Crystal; System; Theory; Remark; out-of-plane IR intensity per cell [km/mol]
AlN(10-10) surface with each top-layer Al capped by one OH and each top-layer N by one H; "band of the rock of CH3 bonded to N (the 2nd highest in wavenumber of 3 such; 3 modes per cell) at the reacting site after the step O-H* + Hf(NMe2)4 → O-Hf(NMe2)3* + HNMe2, A_cell = 0.9 nm²"; rev-vdW-DF2; "not checked against measurements; the product may have lower forms"; 3.0